Calculated properties

am-InGaZnO4, O atom (bonded to 2 In, 1 Ga and 1 Zn; 3.11 Å from the defect) at an O vacancy holding two H (charge +2; as one H on metal and a hydroxyl; the missing O was bonded to 2 In, 1 Ga and 1 Zn; nearest metals Ga at 2.0 Å, In at 2.2 Å, Zn at 2.5 Å, In at 2.5 Å and Zn at 3.2 Å) | r²SCAN (remark: not checked against measurements; a learned potential made the glass; without the cell's charged background, about 0.2 eV higher per unit of positive charge; with the core hole its sign may differ) | initial-state O 1s core-level binding energy shift relative to the O average in the defect-free film 0.67 eV | ΔEB(O 1s, initial state) with respect to the same site in the defect-free cell 0.09 eV